Simulation summary

FeOCl-type HfNCl
functional: r2SCAN+D4
E_form: -2.16 eV per atom